SiC3 [P-4m2, tetragonal]
functional: Tersoff (force field)
remark: doubtful: the cell and its end members may not have kept one structure
mixing energy relative to C and Si in the Fd-3m structure: 300.8 meV per atom

Si5C3 [P-43m, cubic]
functional: PET-OMat-S (machine-learned potential)
mixing energy relative to C and Si in the Fd-3m structure: 136.0 meV per atom